DFT results

gaseous Bi(vinyl)3, name: trivinylbismuth | B2GP-PLYP-D3(BJ)//ωB97X-D3(BJ) (remark: not checked against measurements; the ion is at best metastable) | adiabatic electron affinity -0.28 eV | anion vertical detachment energy 0.53 eV
gaseous SiMe(OiPr), name: isopropoxo(methyl)silicon | ωB97M-V//ωB97X-D3(BJ) (remark: not checked against measurements) | adiabatic electron affinity 0.00 eV
gaseous (CH3)2CHNHCHNC(CH3)2 | ωB97M-V//ωB97X-D3(BJ) (remark: not checked against measurements) | adiabatic electron affinity 0.04 eV
gaseous CH3CH2CH2CH2O | ωB97M-V//ωB97X-D3(BJ) (remark: not checked against measurements) | adiabatic electron affinity 1.65 eV
gaseous SeOF2, name: difluorooxoselenium | PBE0-D3(BJ)//ωB97X-D3(BJ) (remark: this method's mean absolute error is over its lab check's limit) | adiabatic electron affinity 2.03 eV
gaseous hmds, name: bis(trimethylsilyl)aminyl radical | r²SCAN-D4//ωB97X-D3(BJ) (remark: this method's mean absolute error is over its lab check's limit) | adiabatic electron affinity 2.45 eV
gaseous Ga(SMe)2, name: bis(methanethiolato)gallium | ωB97M-V//ωB97X-D3(BJ) (remark: not checked against measurements) | adiabatic electron affinity 2.27 eV
gaseous (CH3)2CHNCNCH(CH3)2 | ωB97M-V//ωB97X-D3(BJ) (remark: not checked against measurements; the ion is at best metastable) | adiabatic electron affinity -0.45 eV
gaseous SiEt2, name: diethylsilicon | ωB97M-V//ωB97X-D3(BJ) | adiabatic electron affinity 0.43 eV
gaseous PCl(NHtBu), name: (tert-butylamido)chlorophosphorus | ωB97M-V//ωB97X-D3(BJ) (remark: not checked against measurements) | adiabatic electron affinity 1.29 eV
gaseous Ga(vinyl), name: vinylgallium | ωB97M-V//ωB97X-D3(BJ) (remark: not checked against measurements; more diffuse functions might bind the anion more; the ion is at best metastable) | adiabatic electron affinity -0.01 eV | anion vertical detachment energy 0.01 eV
gaseous CH3I, name: iodomethane | ωB97M-V//ωB97X-D3(BJ) (remark: not checked against measurements) | adiabatic electron affinity (the anion is in loosely held pieces) 0.72 eV | anion vertical detachment energy (the anion is in loosely held pieces) 3.03 eV
gaseous Hf(OtBu)4, name: tetrakis(tert-butoxo)hafnium | ωB97M-V//ωB97X-D3(BJ) (remark: not checked against measurements; the ion is at best metastable) | adiabatic electron affinity -0.60 eV | anion vertical detachment energy 1.52 eV
gaseous ZnEt2(NH3), name: amminediethylzinc | ωB97M-V//ωB97X-D3(BJ) (remark: not checked against measurements; more diffuse functions might bind the anion more; the ion is at best metastable; a dipole-bound anion wouldn't show in this basis) | adiabatic electron affinity (the anion is in loosely held pieces) -0.61 eV
gaseous tBuCl, name: tert-butyl chloride | r²SCAN-D4//ωB97X-D3(BJ) (remark: not checked against measurements) | adiabatic electron affinity (the anion is in loosely held pieces) 0.51 eV | anion vertical detachment energy (the anion is in loosely held pieces) 2.94 eV
gaseous Mo(CO)5(PH3), name: pentacarbonyl(phosphine)molybdenum | r²SCAN-D4//ωB97X-D3(BJ) (remark: not checked against measurements; the ion is at best metastable) | adiabatic electron affinity 0.81 eV | anion vertical detachment energy 0.83 eV
gaseous CH2CCN | ωB97M-V//ωB97X-D3(BJ) (remark: not checked against measurements) | adiabatic electron affinity 1.99 eV
gaseous HfMe4, name: tetramethylhafnium | B2GP-PLYP-D3(BJ)//ωB97X-D3(BJ) (remark: not checked against measurements; the ion is at best metastable) | adiabatic electron affinity -0.31 eV | anion vertical detachment energy 0.53 eV
gaseous SeMe(vinyl), name: methyl(vinyl)selenium | ωB97M-V//ωB97X-D3(BJ) (remark: not checked against measurements; the ion is at best metastable) | adiabatic electron affinity (the anion is in loosely held pieces) -0.44 eV | anion vertical detachment energy (the anion is in loosely held pieces) 2.16 eV
gaseous ZnMe(OtBu), name: (tert-butoxo)(methyl)zinc | r²SCAN-D4//ωB97X-D3(BJ) (remark: not checked against measurements; the ion is at best metastable) | adiabatic electron affinity -0.11 eV | anion vertical detachment energy 0.96 eV
gaseous TeF, name: tellurium monofluoride | r²SCAN-D4//ωB97X-D3(BJ) (remark: this method's mean absolute error is over its lab check's limit) | adiabatic electron affinity 2.07 eV
gaseous ZnMe(NHMe2), name: (dimethylamine)(methyl)zinc | ωB97M-V//ωB97X-D3(BJ) (remark: not checked against measurements) | adiabatic electron affinity (the anion is in loosely held pieces) 0.70 eV
gaseous Ta(NEt)F2, name: (ethylimido)difluorotantalum | ωB97M-V//ωB97X-D3(BJ) (remark: not checked against measurements) | adiabatic electron affinity 1.40 eV
gaseous GaMe2(NHtBu), name: (tert-butylamido)dimethylgallium | PBE0-D3(BJ)//ωB97X-D3(BJ) (remark: not checked against measurements; the ion is at best metastable) | adiabatic electron affinity -0.18 eV | anion vertical detachment energy 0.65 eV